DFT results

Compound	Symmetry	System	Functional	Remark	Result
ordered MgSn$_{0.5}$Si$_{0.5}$As$_{2}$	I$\bar{4}$2m	-	DFT (r2SCAN)	-	orientationally averaged effective hole mass (harmonic average) 0.621 m_0
CsHgTlCl$_{6}$	P312	under uniaxial strain of +3% in the [11$\bar{2}$0] direction	AM05	doubtful	orientationally averaged effective hole mass (harmonic average) 7.408 m_0
K3BiAs6Se12	P-3	-	DFT (r2SCAN)	doubtful	orientationally averaged effective hole mass (harmonic average) 1.349 m_0
CuFeCl3Br	P1	-	DFT (PBEsol)	-	orientationally averaged effective hole mass (harmonic average) 1.935 m_0; maximum local spin moment 3.550 Bohr magnetons